Calculated properties

1. aqueous cleavage of the Si-N bond of Si(OSi(OH)3)(OH)2-NHSiH3 (a cluster model of nitride with silica on it) by H2F3⁻, 3 further explicit waters, etchant at 1 mol/L, associative path: ωB97M-V/C-PCM//B3LYP-D4 (remark: this method missed its lab check) Gibbs energy of the reactant complex relative to the separated reactants (25 °C) 17.9 kJ/mol, Gibbs energy of the first transition state relative to the separated reactants (Si-F forms, 25 °C) 40.6 kJ/mol, Gibbs energy of the intermediate relative to the separated reactants (adduct, 25 °C) -23.3 kJ/mol, Gibbs energy of the second transition state relative to the separated reactants (Si-N breaks, 25 °C) -13.7 kJ/mol, Gibbs energy of the product complex relative to the separated reactants (25 °C) -51.4 kJ/mol
2. SrZrO₃ perovskite (2 Na_Sr + 1 O vacancy per 8 f.u.), lowest arrangement found, stress-free, space group Pm, pseudocubic axes a ≤ b ≤ c, single domain at 0 K and fixed strain: LDA (remark: the same calculation in r2SCAN+rVV10 missed its lab check; the cell is polar, so this may be a frozen ferroelectric's response) mean static permittivity 31.3, static permittivity along a 31.9, static permittivity along b 29.2, static permittivity along c 32.8
3. hydroxylated α-Al2O3(0001), with 15.3 bridging OH per nm², reaction O-H* + In(NMe2)3 → O-In(NMe2)2* + HNMe2 (first ligand exchange), 1.37 nm² cell: transition-state theory on rev-vdW-DF2//r2SCAN+rVV10 (remark: r2SCAN+rVV10 missed its lab check on barriers; a barrierless path may exist; the products lie above the transition state) log10 of the rate constant of crossing the barrier in s⁻¹ (from the adsorbed state, 100 °C) 7.5, log10 of the rate constant of crossing the barrier in s⁻¹ (from the adsorbed state, 200 °C) 8.6, log10 of the rate constant of crossing the barrier in s⁻¹ (from the adsorbed state, 300 °C) 9.4, log10 of the rate constant of crossing the barrier in s⁻¹ (from the adsorbed state, 400 °C) 9.9
4. Mo((CH3)3CN)2(N(CH3)2)2 adsorbed on Mo(110) precovered with 4.6 CO per nm², 1.75 nm² cell: rev-vdW-DF2 net Bader charge on the adsorbate -1.20 e, work function change on adsorption -1.24 eV, highest harmonic wavenumber of the adsorbate 3080 cm-1
5. diamond cubic elemental silicon, substitutional Te next to substitutional Bi, charge 0, spin 1/2, about C3v symmetry, nucleus: Si with 4 Si at 2.36 Å, 4.48 Å from the atom with the most spin, mean of 3 alike, the higher in isotropic coupling's size of 2 such: r2SCAN on HSE06 geometries (remark: probably depends on the cell's size; the isotropic part lacks core polarization) isotropic ²⁹Si hyperfine coupling a -20.9 MHz, axial ²⁹Si hyperfine coupling b (A∥ = a + 2b) 0.17 MHz
6. near-interfacial Ti atom occupying one Si site in a stack of SiO₂ on the polar planes of 4H-SiC, 1.3 Å into the 4H-SiC from interface 2, the C face, (000-1), of 4H-SiC against SiO2, at a site bonded to 4 C: HSE06 (remark: one site in one model; this method missed its lab check) isotropic C-13 hyperfine coupling of the atom with the most spin (charge state +1) 26.9 MHz
7. amorphous InGaZnO_x (In/Ga/Zn molar ratio 2/1/2), In atom (neighbours O at 2.00, 2.06, 2.14, 2.19 and 2.33 Å; nearest metal Zn at 2.84 Å; 2.23 Å from the defect) at an O vacancy (charge +2; the missing O was bonded to 2 In and 1 Ga; nearest metals Ga at 2.0 Å, In at 2.2 Å, In at 2.5 Å, Ga at 3.3 Å and Zn at 3.6 Å): LAK ΔSCF on r2SCAN geometries (remark: not checked against measurements; a learned potential made the glass; includes a lasting rearrangement of the glass; without the cell's charged background, about 0.2 eV higher per unit of positive charge) core-level In 3d binding-energy shift (relative to its element's mean in the defect-free film) 0.38 eV
8. HCHO* → HCO* + H* on Cp-precovered Ir(111) (1.9 Cp/nm²), 1.61 nm² cell: RPBE//rev-vdW-DF2 (remark: the layer has a lower arrangement that the search missed; any barrier to entering the layer is left out; the saddle is mainly another motion than the bond's breaking) energy of the transition state relative to the gas-phase reactant -0.06 eV
9. hydroxylated (010) surface of β-Ga₂O₃ with OH densities of 5.8 nm⁻² (terminal) and 5.8 nm⁻² (bridging), Ga atom (in C2H6GaO; bonded to O and C, and to 2 O of the surface) of the adsorbed product of the step O-GaEt2* + H2O → O-GaEt(OH)* + C2H6 (earlier: GaEt3 binds at O-H and loses Et as C2H6), coverage 0.73 per nm²: r2SCAN on r2SCAN+rVV10 geometries (remark: the product may have lower forms) Bader charge of Ga (ground state) 1.68 e, Bader charge of Ga (with the core hole, counting its charge) 2.02 e, adsorbate's gain of Bader electrons with the core hole (which overstates the charge transfer) 0.33
10. gas-phase complex formed between AlF₃ and CH₃C(O)OH before protolysis releases HF and leaves Al(CH₃C(O)O)F₂, singlet: PBE0-D3(BJ)//ωB97X-D3(BJ) (remark: not checked against measurements) enthalpy at 298 K relative to the separated reactants -175.6 kJ/mol
11. shorted FeCAP made of (001)-oriented Pca21 ZrO₂ and (111)-oriented, titanium-terminated TiN electrodes, 8 cation planes thick, rock-salt TiN strained to fit the film, abrupt single-domain model, polarization counted from cubic fluorite, with 1/2 O added for each outermost cation at its top interface: PBEsol with a finer k-mesh on r2SCAN+rVV10 geometries (remark: not checked against measurements) energy difference between the polarities (polarized up minus down) -0.07 J/m²
12. platinum dialuminide (Fm-3m, No. 225), Sn replacing Pt: PBEsol on r2SCAN geometries (remark: not checked against measurements) solution energy (against bulk Sn and bulk Pt) 2.69 eV
13. Ga vacancy near the interface of SiO₂ on the polar faces of GaN, 5.9 Å into the GaN from interface 1, the Ga face, (0001), of GaN against SiO2, at a site bonded to 4 N: HSE06 (remark: one site in one model; the defect moves or rebonds away from this site; this method missed its lab check) isotropic N-14 hyperfine coupling of the atom with the most spin (charge state +2) 69.2 MHz
14. the reaction SiI2N(CH3)2* → SiIN(CH3)2* + I* on Si-terminated ZrSi2(021) (axes c < a < b): optB88-vdW//rev-vdW-DF2 (remark: the same calculation in rev-vdW-DF2 missed its lab check; no saddle was found on the path; the top lies below the separated reactants or products) energy of the proposed path's top above the adsorbed reactant -0.16 eV
15. oxygen interstitial defect in amorphous In-Ga-Zn oxide of metal composition In:Ga:Zn = 2:1:3, at a site where it rests at charge 0 as a peroxide ion, with O bonded to Zn at 2.01 Å, Ga at 2.13 Å, Zn at 2.39 Å, and O bonded to Zn at 1.98 Å, Zn at 2.09 Å, In at 2.50 Å: DD-PBE0 (remark: a learned potential made the glass; not checked against measurements, and a related check on crystals missed; one site in one model; includes a lasting rearrangement of the glass) transition level below conduction band (0/-2) 0.74 eV, transition level above valence band (0/-2) 2.15 eV
16. amorphous InGaZnO_x (In/Ga/Zn molar ratio 5/1/3), O atom (bonded to 1 In, 1 Ga and 2 Zn; 3.64 Å from the defect) at an O vacancy holding one H (charge +1; as H on metal; the missing O was bonded to 3 In and 1 Zn; nearest metals Zn at 1.9 Å, In at 2.1 Å, In at 2.2 Å, In at 2.8 Å and Zn at 3.0 Å): HSE06 on r2SCAN geometries (remark: such values missed their lab check; a learned potential made the glass) quadrupole coupling C_Q of ¹⁷O 2.33 MHz
17. an extra Ga atom in amorphous Al3O3N, charge +1, mean over cells: r2SCAN (remark: a learned potential made the glass) Bader charge of Ga (at the transition state of migration) 0.53 e, net spin moment (at the transition state of migration) 0.0 μB, distance from Ga to its nearest atom (at the transition state of migration) 1.84 Å, strain energy of the glass (at the transition state of migration) 5.00 eV
18. Ti5Si3 (P63/mcm), C trapped at a vacancy of Si, C next to 6 Ti: r2SCAN (remark: rough, from a coarse k-mesh) relaxation volume -4.2 Å³
19. monoclinic hafnium(IV) oxide (P2₁/c, No. 14), interstitial Cu atom next to La replacing Hf, charge -1, spin 1/2, about C1 symmetry: r2SCAN on HSE06 geometries (remark: this charge is never the stable one) net spin on all the Cu atoms 0.27 electrons, net spin on all the Hf atoms 0.35 electrons, net spin on all the La atoms 0.00 electrons, net spin on all the O atoms 0.37 electrons
20. wurtzite gallium mononitride, interstitial Be atom next to Mg replacing Ga, charge +1, atom: N with 1 Be at 1.66 Å, 3 Ga at 1.99 to 2.06 Å and 1 Mg at 2.11 Å, 1.7 Å from the defect: HSE06 ΔSCF on r2SCAN geometries (remark: such values missed their lab check) core-level N 1s binding-energy shift (relative to the perfect crystal) 0.67 eV
21. Dy2O3 (Ia-3), Pt on Dy's site, on the 24d site with 6 O neighbours at a mean 2.28 Å: G0W0@r2SCAN + r2SCAN relaxation energies (remark: spin-orbit coupling matters here, and is left out; less sure for a partly filled d or f shell; the host's gap may be too narrow; not converged with the cell's size; not checked against measurements) transition level above valence band (+2/+1) 1.07 eV
22. amorphous InZnO_x (In/Zn = 1/5), O atom (neighbours Zn at 1.95 Å (which has 4 O), Zn at 1.96 Å (4 O), Zn at 1.98 Å (4 O), Zn at 2.04 Å (4 O)), defect-free, quenched sample 1, 1 eV broadening, energy scale calibrated to ZnO's measured peak: LAK with a full core hole on r2SCAN geometries (remark: such values missed their lab check; a learned potential made the glass) onset of the O K-edge absorption (where the cross-section reaches 0.25 Mb) 531.92 eV, centroid of the O K-edge absorption (over 528 to 548 eV) 538.37 eV, peak energy of the O K-edge absorption (1st of 2 peaks) 535.0 eV, peak energy of the O K-edge absorption (2nd of 2 peaks) 544.6 eV
23. C (Fd-3m), Na on C's site, charge 0, spin 3/2, about Td symmetry, nucleus: C with 4 C at 1.52 to 1.54 Å, 3.67 Å from the atom with the most spin, mean of 12 alike: HSE06 principal ¹³C hyperfine value (smallest in size) 1.76 MHz, principal ¹³C hyperfine value (middle in size) 1.89 MHz, principal ¹³C hyperfine value (largest in size) 3.33 MHz, core-polarization part of the isotropic ¹³C hyperfine coupling -0.36 MHz
24. amorphous In-Ga oxide (In:Ga = 2:1), O atom (bonded to 2 In and 1 Ga; 2.56 Å from the defect) at an O vacancy with one H 4.4 Å away (charge +1; as H on metal; the missing O was bonded to 1 In and 2 Ga; the metals nearest to the vacant site are Ga at 2.1 Å, Ga at 2.5 Å, In at 2.7 Å, In at 3.1 Å and Ga at 3.2 Å): r2SCAN (remark: such values missed their lab check; a learned potential made the glass) quadrupole coupling C_Q of ¹⁷O 4.80 MHz, field-gradient asymmetry η 0.72